Calculated properties

amorphous HfO2 surface bearing 6.7 OH groups per nm², reaction O-H* + HfCp2Me2 → O-Hf(C5H5)Me2* + CpH (HfCp2Me2 = bis(cyclopentadienyl)dimethylhafnium) at a full inhibitor layer of aniline (bound by aniline + OH* → C6H6N* + H2O; 4.2 per nm²), less one molecule per cell,, 1.19 nm² cell | optB88-vdW//r2SCAN+rVV10 (remark: not checked against measurements; a surface atom is drawn up, over an unknown barrier; one patch of a glass that a learned potential made) | adsorbed-product state energy with respect to the isolated reactants 0.49 eV | reaction energy including product desorption, relative to the separated reactants 0.51 eV
a-SiO2 surface, OH coverage 4.1 nm⁻², etch step (*O)Si(OH)3 + H2O(g) + H2O(g) → *OH + H2O(g) + Si(OH)4(g) (H2O breaking the last Si-O back bond, with a second H2O as the proton's relay; once the site has reacted with 1 H2O), at a site where one Si atom starts bonded to O at 1.61, O at 1.62, O at 1.63, O at 1.64 Å, 1.45 nm² cell | r2SCAN+rVV10 (remark: one patch of a glass that a learned potential made; one site of one small amorphous model; the surface is metastable, as it has a lower form) | lower bound for the TS imaginary mode (magnitude) 264 cm-1
oxygen vacancy in 1:3:6 amorphous In-Ga-Zn oxide (In:Ga:Zn cation ratio), 154-atom sample no. 1 | r2SCAN + transition-state theory (remark: a learned potential made the glass; not checked against measurements) | activation energy of the defect's diffusivity at charge +2, 100 to 400 °C 1.48 eV | common logarithm of the pre-exponential diffusion constant D₀ in cm² s⁻¹, charge state +2, 100 to 400 °C -0.6
OH-terminated α-Al2O3(0001) with 15.3 bridging OH nm⁻², band of the O-H stretch of hydrogen-bonded OH bonded to two Al and Hf (2 modes per cell) at the reacting site after the step O-H* + HfCl4 → O-HfCl3* + HCl, 1.4 nm² cell | PBEsol (remark: the product may have lower forms) | mean bond distance of the stretching bonds 1.003 angstrom